Q: What does scalar-relativistic r2SCAN give for an isolated pair of neutral K and Mn atoms (lowest electronic state found, head-on collision, by centre-of-mass energy) (remark: not checked against measurements)?
A: The distance of closest approach r_0 at E = 1 eV is 2.303 angstrom, the distance of closest approach r_0 at E = 3 eV is 1.889 angstrom, the distance of closest approach r_0 at E = 10 eV is 1.503 angstrom, the distance of closest approach r_0 at E = 30 eV is 1.214 angstrom, the distance of closest approach r_0 at E = 100 eV is 0.919 angstrom and the distance of closest approach r_0 at E = 300 eV is 0.697 angstrom.

Task: estimate the scalar-relativistic ωB97M-V result for an isolated pair of neutral K atoms (lowest electronic state found, head-on collision, by centre-of-mass energy) (remark: not checked against measurements).
Answer: distance of closest approach r_0 at E = 1 eV 2.399 angstrom, distance of closest approach r_0 at E = 3 eV 2.073 angstrom, distance of closest approach r_0 at E = 10 eV 1.708 angstrom, distance of closest approach r_0 at E = 30 eV 1.368 angstrom, distance of closest approach r_0 at E = 100 eV 0.992 angstrom and distance of closest approach r_0 at E = 300 eV 0.729 angstrom

Q: What does scalar-relativistic PBE0 give for a pair of neutral C and As atoms in vacuum (collision: head-on, energy: CM frame, electronic state: lowest found) (remark: not checked against measurements)?
A: The distance of closest approach r_0 at E = 1000 eV is 0.3709 angstrom and the distance of closest approach r_0 at E = 3000 eV is 0.2262 angstrom.

Task: estimate the scalar-relativistic LDA result for a pair of neutral Ni and Ge atoms in vacuum (collision: head-on, energy: CM frame, electronic state: lowest found) (remark: not checked against measurements).
Answer: distance of closest approach r_0 at E = 1 eV 1.550 angstrom, distance of closest approach r_0 at E = 3 eV 1.498 angstrom, distance of closest approach r_0 at E = 10 eV 1.377 angstrom, distance of closest approach r_0 at E = 30 eV 1.207 angstrom, distance of closest approach r_0 at E = 100 eV 0.986 angstrom and distance of closest approach r_0 at E = 300 eV 0.776 angstrom

Task: estimate the scalar-relativistic MP2 result for a pair of neutral Mn and Cs atoms in vacuum (collision: head-on, energy: CM frame, electronic state: lowest found) (remark: not checked against measurements; less sure, as one determinant describes the pair poorly; far from CCSD(T), as second order isn't enough).
Answer: distance of closest approach r_0 at E = 10 eV 1.680 angstrom

Q: What does scalar-relativistic PBE0 give for a pair of neutral La and Bi atoms in vacuum (collision: head-on, energy: CM frame, electronic state: lowest found) (remark: not checked against measurements)?
A: The distance of closest approach r_0 at E = 300 eV is 1.065 angstrom, the distance of closest approach r_0 at E = 1000 eV is 0.795 angstrom and the distance of closest approach r_0 at E = 3000 eV is 0.584 angstrom.

Task: estimate the scalar-relativistic Hartree-Fock result for an isolated pair of neutral Y and Sb atoms (lowest electronic state found, head-on collision, by centre-of-mass energy) (remark: not checked against measurements).
Answer: distance of closest approach r_0 at E = 1000 eV 0.701 angstrom and distance of closest approach r_0 at E = 3000 eV 0.4935 angstrom

Q: What does scalar-relativistic CCSD(T) give for a pair of neutral Ar and Ni atoms in vacuum (collision: head-on, energy: CM frame, electronic state: lowest found) (remark: not checked against measurements)?
A: The distance of closest approach r_0 at E = 3000 eV is 0.3299 angstrom.

Q: What does scalar-relativistic PBE0 give for an isolated pair of neutral K and Ta atoms (lowest electronic state found, head-on collision, by centre-of-mass energy) (remark: not checked against measurements)?
A: The distance of closest approach r_0 at E = 300 eV is 0.839 angstrom, the distance of closest approach r_0 at E = 1000 eV is 0.602 angstrom and the distance of closest approach r_0 at E = 3000 eV is 0.4278 angstrom.

Q: What does scalar-relativistic Hartree-Fock give for a pair of neutral Cl and As atoms in vacuum (collision: head-on, energy: CM frame, electronic state: lowest found) (remark: not checked against measurements)?
A: The distance of closest approach r_0 at E = 1000 eV is 0.517 angstrom and the distance of closest approach r_0 at E = 3000 eV is 0.3425 angstrom.

Q: What does scalar-relativistic r2SCAN give for an isolated pair of neutral B and Tc atoms (lowest electronic state found, head-on collision, by centre-of-mass energy) (remark: not checked against measurements; r2SCAN's free Tc atom has a configuration that isn't the lowest in CCSD(T))?
A: The distance of closest approach r_0 at E = 1 eV is 1.328 angstrom, the distance of closest approach r_0 at E = 3 eV is 1.277 angstrom, the distance of closest approach r_0 at E = 10 eV is 1.164 angstrom, the distance of closest approach r_0 at E = 30 eV is 1.003 angstrom and the distance of closest approach r_0 at E = 100 eV is 0.784 angstrom.

Task: estimate the scalar-relativistic r2SCAN result for a pair of neutral Sn and Pb atoms in vacuum (collision: head-on, energy: CM frame, electronic state: lowest found) (remark: not checked against measurements; lacks spin-orbit coupling, which matters here).
Answer: distance of closest approach r_0 at E = 1 eV 2.113 angstrom, distance of closest approach r_0 at E = 3 eV 2.004 angstrom, distance of closest approach r_0 at E = 10 eV 1.797 angstrom, distance of closest approach r_0 at E = 30 eV 1.561 angstrom and distance of closest approach r_0 at E = 100 eV 1.285 angstrom

Q: What does scalar-relativistic Hartree-Fock give for a pair of neutral Kr and Ba atoms in vacuum (collision: head-on, energy: CM frame, electronic state: lowest found) (remark: not checked against measurements)?
A: The distance of closest approach r_0 at E = 1000 eV is 0.700 angstrom and the distance of closest approach r_0 at E = 3000 eV is 0.4912 angstrom.

Q: What does scalar-relativistic LDA give for a pair of neutral N and Xe atoms in vacuum (collision: head-on, energy: CM frame, electronic state: lowest found) (remark: not checked against measurements)?
A: The distance of closest approach r_0 at E = 1000 eV is 0.4587 angstrom and the distance of closest approach r_0 at E = 3000 eV is 0.2935 angstrom.

Task: estimate the scalar-relativistic PBE0 result for an isolated pair of neutral Na and Zn atoms (lowest electronic state found, head-on collision, by centre-of-mass energy) (remark: not checked against measurements).
Answer: distance of closest approach r_0 at E = 1 eV 2.171 angstrom, distance of closest approach r_0 at E = 3 eV 1.829 angstrom, distance of closest approach r_0 at E = 10 eV 1.430 angstrom, distance of closest approach r_0 at E = 30 eV 1.132 angstrom, distance of closest approach r_0 at E = 100 eV 0.873 angstrom and distance of closest approach r_0 at E = 300 eV 0.646 angstrom

Task: estimate the scalar-relativistic LDA result for an isolated pair of neutral Ru and Hg atoms (lowest electronic state found, head-on collision, by centre-of-mass energy) (remark: not checked against measurements).
Answer: distance of closest approach r_0 at E = 1 eV 2.080 angstrom, distance of closest approach r_0 at E = 3 eV 1.954 angstrom, distance of closest approach r_0 at E = 10 eV 1.747 angstrom, distance of closest approach r_0 at E = 30 eV 1.508 angstrom, distance of closest approach r_0 at E = 100 eV 1.228 angstrom and distance of closest approach r_0 at E = 300 eV 0.980 angstrom

Q: What does scalar-relativistic MP2 give for a pair of neutral Cu and Bi atoms in vacuum (collision: head-on, energy: CM frame, electronic state: lowest found) (remark: not checked against measurements)?
A: The distance of closest approach r_0 at E = 300 eV is 0.916 angstrom.

Q: What does scalar-relativistic PBE0 give for a pair of neutral Si and Pb atoms in vacuum (collision: head-on, energy: CM frame, electronic state: lowest found) (remark: not checked against measurements; lacks spin-orbit coupling, which matters here)?
A: The distance of closest approach r_0 at E = 1 eV is 1.897 angstrom, the distance of closest approach r_0 at E = 3 eV is 1.792 angstrom, the distance of closest approach r_0 at E = 10 eV is 1.594 angstrom, the distance of closest approach r_0 at E = 30 eV is 1.354 angstrom and the distance of closest approach r_0 at E = 100 eV is 1.072 angstrom.

Q: What does scalar-relativistic LDA give for a pair of neutral Ga and Y atoms in vacuum (collision: head-on, energy: CM frame, electronic state: lowest found) (remark: not checked against measurements)?
A: The distance of closest approach r_0 at E = 1 eV is 1.989 angstrom, the distance of closest approach r_0 at E = 3 eV is 1.856 angstrom, the distance of closest approach r_0 at E = 10 eV is 1.616 angstrom, the distance of closest approach r_0 at E = 30 eV is 1.359 angstrom, the distance of closest approach r_0 at E = 100 eV is 1.073 angstrom and the distance of closest approach r_0 at E = 300 eV is 0.827 angstrom.

Q: What does scalar-relativistic CCSD(T) give for an isolated pair of neutral S and I atoms (lowest electronic state found, head-on collision, by centre-of-mass energy) (remark: not checked against measurements)?
A: The distance of closest approach r_0 at E = 1 eV is 1.867 angstrom, the distance of closest approach r_0 at E = 3 eV is 1.785 angstrom, the distance of closest approach r_0 at E = 10 eV is 1.621 angstrom, the distance of closest approach r_0 at E = 30 eV is 1.407 angstrom, the distance of closest approach r_0 at E = 100 eV is 1.115 angstrom and the distance of closest approach r_0 at E = 300 eV is 0.834 angstrom.

Task: estimate the scalar-relativistic PBE0 result for an isolated pair of neutral Lu and W atoms (lowest electronic state found, head-on collision, by centre-of-mass energy) (remark: not checked against measurements; lacks spin-orbit coupling, which matters here).
Answer: distance of closest approach r_0 at E = 1 eV 1.920 angstrom, distance of closest approach r_0 at E = 3 eV 1.816 angstrom, distance of closest approach r_0 at E = 10 eV 1.637 angstrom, distance of closest approach r_0 at E = 30 eV 1.432 angstrom and distance of closest approach r_0 at E = 100 eV 1.188 angstrom

Q: What does scalar-relativistic MP2 give for an isolated pair of neutral P and Cl atoms (lowest electronic state found, head-on collision, by centre-of-mass energy) (remark: not checked against measurements)?
A: The distance of closest approach r_0 at E = 1 eV is 1.560 angstrom, the distance of closest approach r_0 at E = 3 eV is 1.499 angstrom, the distance of closest approach r_0 at E = 10 eV is 1.365 angstrom, the distance of closest approach r_0 at E = 30 eV is 1.183 angstrom, the distance of closest approach r_0 at E = 100 eV is 0.925 angstrom and the distance of closest approach r_0 at E = 300 eV is 0.651 angstrom.

Q: What does scalar-relativistic ωB97M-V give for a pair of neutral Be and P atoms in vacuum (collision: head-on, energy: CM frame, electronic state: lowest found) (remark: not checked against measurements)?
A: The distance of closest approach r_0 at E = 1 eV is 1.505 angstrom, the distance of closest approach r_0 at E = 3 eV is 1.403 angstrom, the distance of closest approach r_0 at E = 10 eV is 1.189 angstrom, the distance of closest approach r_0 at E = 30 eV is 0.919 angstrom, the distance of closest approach r_0 at E = 100 eV is 0.627 angstrom and the distance of closest approach r_0 at E = 300 eV is 0.4289 angstrom.

Q: What does scalar-relativistic Hartree-Fock give for a free pair of neutral germanium atoms (collision: head-on, energy: CM frame, electronic state: lowest found) (remark: not checked against measurements)?
A: The distance of closest approach r_0 at E = 1 eV is 1.863 angstrom, the distance of closest approach r_0 at E = 3 eV is 1.760 angstrom, the distance of closest approach r_0 at E = 10 eV is 1.534 angstrom, the distance of closest approach r_0 at E = 30 eV is 1.280 angstrom, the distance of closest approach r_0 at E = 100 eV is 1.010 angstrom and the distance of closest approach r_0 at E = 300 eV is 0.800 angstrom.

Task: estimate the scalar-relativistic r2SCAN result for a pair of neutral Zn and Nb atoms in vacuum (collision: head-on, energy: CM frame, electronic state: lowest found) (remark: not checked against measurements).
Answer: distance of closest approach r_0 at E = 1 eV 2.062 angstrom, distance of closest approach r_0 at E = 3 eV 1.879 angstrom, distance of closest approach r_0 at E = 10 eV 1.612 angstrom, distance of closest approach r_0 at E = 30 eV 1.344 angstrom, distance of closest approach r_0 at E = 100 eV 1.060 angstrom and distance of closest approach r_0 at E = 300 eV 0.822 angstrom

Q: What does scalar-relativistic LDA give for an isolated pair of neutral La and Hg atoms (lowest electronic state found, head-on collision, by centre-of-mass energy) (remark: not checked against measurements)?
A: The distance of closest approach r_0 at E = 1 eV is 2.305 angstrom, the distance of closest approach r_0 at E = 3 eV is 2.131 angstrom, the distance of closest approach r_0 at E = 10 eV is 1.864 angstrom, the distance of closest approach r_0 at E = 30 eV is 1.586 angstrom, the distance of closest approach r_0 at E = 100 eV is 1.285 angstrom and the distance of closest approach r_0 at E = 300 eV is 1.035 angstrom.

Task: estimate the scalar-relativistic ωB97M-V result for a pair of neutral Ni and Hg atoms in vacuum (collision: head-on, energy: CM frame, electronic state: lowest found) (remark: not checked against measurements).
Answer: distance of closest approach r_0 at E = 1000 eV 0.661 angstrom and distance of closest approach r_0 at E = 3000 eV 0.4858 angstrom

Q: What does scalar-relativistic CCSD(T) give for a pair of neutral B and Bi atoms in vacuum (collision: head-on, energy: CM frame, electronic state: lowest found) (remark: not checked against measurements; lacks spin-orbit coupling, which matters here)?
A: The distance of closest approach r_0 at E = 1 eV is 1.645 angstrom, the distance of closest approach r_0 at E = 3 eV is 1.552 angstrom, the distance of closest approach r_0 at E = 10 eV is 1.376 angstrom, the distance of closest approach r_0 at E = 30 eV is 1.152 angstrom and the distance of closest approach r_0 at E = 100 eV is 0.882 angstrom.

Task: estimate the scalar-relativistic MP2 result for a pair of neutral F and Re atoms in vacuum (collision: head-on, energy: CM frame, electronic state: lowest found) (remark: not checked against measurements).
Answer: distance of closest approach r_0 at E = 300 eV 0.695 angstrom, distance of closest approach r_0 at E = 1000 eV 0.497 angstrom and distance of closest approach r_0 at E = 3000 eV 0.3396 angstrom

Q: What does scalar-relativistic PBE0 give for a free pair of neutral chlorine atoms (collision: head-on, energy: CM frame, electronic state: lowest found) (remark: not checked against measurements)?
A: The distance of closest approach r_0 at E = 1 eV is 1.574 angstrom, the distance of closest approach r_0 at E = 3 eV is 1.507 angstrom, the distance of closest approach r_0 at E = 10 eV is 1.367 angstrom, the distance of closest approach r_0 at E = 30 eV is 1.184 angstrom, the distance of closest approach r_0 at E = 100 eV is 0.945 angstrom and the distance of closest approach r_0 at E = 300 eV is 0.682 angstrom.

Task: estimate the scalar-relativistic PBE0 result for a pair of neutral Ga and Ge atoms in vacuum (collision: head-on, energy: CM frame, electronic state: lowest found) (remark: not checked against measurements).
Answer: distance of closest approach r_0 at E = 1 eV 1.812 angstrom, distance of closest approach r_0 at E = 3 eV 1.701 angstrom, distance of closest approach r_0 at E = 10 eV 1.496 angstrom, distance of closest approach r_0 at E = 30 eV 1.263 angstrom, distance of closest approach r_0 at E = 100 eV 1.006 angstrom and distance of closest approach r_0 at E = 300 eV 0.798 angstrom

Q: What does scalar-relativistic PBE0 give for a pair of neutral He and La atoms in vacuum (collision: head-on, energy: CM frame, electronic state: lowest found) (remark: not checked against measurements)?
A: The distance of closest approach r_0 at E = 1 eV is 1.877 angstrom, the distance of closest approach r_0 at E = 3 eV is 1.607 angstrom, the distance of closest approach r_0 at E = 10 eV is 1.292 angstrom, the distance of closest approach r_0 at E = 30 eV is 0.991 angstrom, the distance of closest approach r_0 at E = 100 eV is 0.707 angstrom and the distance of closest approach r_0 at E = 300 eV is 0.4855 angstrom.